Simulation summary

ordered ZnS$_{0.25}$Se$_{0.25}$Te$_{0.5}$ (P4mm) by MACE-MPA-0 (machine-learned potential) → maximum phonon frequency at Γ (simulation cell) 270.3 cm-1